Computed values

## rock-salt YSb [Fm-3m, No. 225], (001) surface plane, 9.2 Å slab
GGA-PBEsol results
mean nearest-neighbour (NN) spacing: 3.009 Å
slab thickness d between the centres of the outermost atoms: 6.300 Å
shortest interatomic contact: 2.958 Å

## Ta2MoCo9 [R-3m, No. 166], (0001) surface plane, 18.4 Å slab
GGA-PBEsol results
mean nearest-neighbour (NN) spacing: 2.449 Å
slab thickness d between the centres of the outermost atoms: 16.34 Å
shortest interatomic contact: 2.404 Å

## L12 FePd3, (111) surface plane, 4.5 Å slab
GGA-PBE results
mean nearest-neighbour (NN) spacing: 2.582 Å
slab thickness d between the centres of the outermost atoms: 2.280 Å
shortest interatomic contact: 2.582 Å

## Na2Ag3Cl5 [C2/m, No. 12], (010) surface plane, 5.9 Å slab
GGA-PBEsol results
mean nearest-neighbour (NN) spacing: 2.568 Å
slab thickness d between the centres of the outermost atoms: 4.171 Å
shortest interatomic contact: 2.476 Å

## SrSnP [P4/nmm], (001) surface, 8.9 Å film
r²SCAN results
mean nearest-neighbour (NN) spacing: 2.634 Å
slab thickness d between the centres of the outermost atoms: 7.869 Å
shortest interatomic contact: 2.429 Å

## sinoite (Si2N2O), (110) surface plane, 9.4 Å slab
GGA-PBEsol results
mean nearest-neighbour (NN) spacing: 1.655 Å
slab thickness d between the centres of the outermost atoms: 7.818 Å
shortest interatomic contact: 1.607 Å

## PtPdSi2 [Pmc2_1, No. 26], (010) surface plane, 6.1 Å slab
GGA-PBE results
mean nearest-neighbour (NN) spacing: 2.401 Å
slab thickness d between the centres of the outermost atoms: 4.760 Å
shortest interatomic contact: 2.372 Å

## CaGa2 [P63/mmc], (10-10) surface, 15.3 Å film
r²SCAN results
mean nearest-neighbour (NN) spacing: 2.788 Å
slab thickness d between the centres of the outermost atoms: 14.30 Å
shortest interatomic contact: 2.618 Å

## α-GeSe, two-dimensional crystal, 3L
rev-vdW-DF2 results
mean nearest-neighbour (NN) spacing: 2.568 Å
distance between the outermost atomic planes: 13.67 Å
average layer spacing d_avg: 5.524 Å

## ordered Sc0.6Al0.4N [C2/m, No. 12], (100) surface plane, 13.2 Å slab
r²SCAN results
mean nearest-neighbour (NN) spacing: 2.031 Å
slab thickness d between the centres of the outermost atoms: 12.08 Å
shortest interatomic contact: 1.846 Å

## monoclinic Ag2CO3, (001) surface plane, 14.8 Å slab
GGA-PBEsol results
mean nearest-neighbour (NN) spacing: 1.568 Å
slab thickness d between the centres of the outermost atoms: 13.73 Å
shortest interatomic contact: 1.276 Å

## PbSn [Pmma], (100) surface, 11.9 Å film
GGA-PBEsol results
mean nearest-neighbour (NN) spacing: 2.891 Å
slab thickness d between the centres of the outermost atoms: 10.08 Å
shortest interatomic contact: 2.841 Å

## CoFe [Pm-3m, No. 221], (110) surface plane, 8.0 Å slab
GGA-PBEsol results
mean nearest-neighbour (NN) spacing: 2.377 Å
slab thickness d between the centres of the outermost atoms: 5.992 Å
shortest interatomic contact: 2.329 Å

## LaAl2Pb2 [P-3m1, No. 164], (10-11) surface plane, 7.3 Å slab
GGA-PBE results
mean nearest-neighbour (NN) spacing: 2.929 Å
slab thickness d between the centres of the outermost atoms: 5.445 Å
shortest interatomic contact: 2.676 Å

## AgCuAl2, (110) surface slab, ~8 Å thick, outermost Ag replaced by Ni
LDA results
mean nearest-neighbour (NN) spacing: 2.386 Å
distance between the outermost atomic planes: 7.190 Å
first-neighbor distance from a substitutional site to the film's host atoms: 2.259 Å

## silver subfluoride (Ag2F) [P-3m1, No. 164], (11-20) surface plane, 7.6 Å slab
GGA-PBE results
mean nearest-neighbour (NN) spacing: 2.458 Å
slab thickness d between the centres of the outermost atoms: 6.231 Å
shortest interatomic contact: 2.443 Å

## InSbTe3 [R3m], sheet, 2 layers
PBE+D3(BJ) results
mean nearest-neighbour (NN) spacing: 2.980 Å
distance between the outermost atomic planes: 16.92 Å
average layer spacing d_avg: 9.813 Å

## thortveitite-type Mg2As2O7 [C2/m], (110) surface, 5.2 Å film
GGA-PBE results
mean nearest-neighbour (NN) spacing: 1.772 Å
slab thickness d between the centres of the outermost atoms: 4.305 Å
shortest interatomic contact: 1.700 Å

## ordered Zr0.5Ti0.5Sn [Pmn2_1, No. 31], (100) surface plane, 8.5 Å slab
GGA-PBEsol results
mean nearest-neighbour (NN) spacing: 2.805 Å
slab thickness d between the centres of the outermost atoms: 6.772 Å
shortest interatomic contact: 2.742 Å

## HfTiN2 [P4/mmm], (110) surface, 8.7 Å film
LDA results
mean nearest-neighbour (NN) spacing: 2.074 Å
slab thickness d between the centres of the outermost atoms: 6.626 Å
shortest interatomic contact: 1.949 Å

## ordered AlP0.5As0.5 [Cm, No. 8], (010) surface plane, 17.9 Å slab
GGA-PBE results
mean nearest-neighbour (NN) spacing: 2.394 Å
slab thickness d between the centres of the outermost atoms: 16.51 Å
shortest interatomic contact: 2.332 Å

## GeSe2 [P-3m1, No. 164], two-dimensional crystal, 3L
PBE+D3(BJ) results
mean nearest-neighbour (NN) spacing: 2.572 Å
distance between the outermost atomic planes: 14.96 Å
average layer spacing d_avg: 5.959 Å

## Ge2PBr [Pmn21], sheet, 1 layer
rev-vdW-DF2 results
mean nearest-neighbour (NN) spacing: 2.499 Å
distance between the outermost atomic planes: 8.613 Å
cell length a: 3.758 Å
cell parameter along the b axis: 4.501 Å

## SnSi2CGe2 [Imm2], (100) surface, 3.8 Å film
GGA-PBE results
mean nearest-neighbour (NN) spacing: 2.057 Å
slab thickness d between the centres of the outermost atoms: 3.030 Å
shortest interatomic contact: 1.813 Å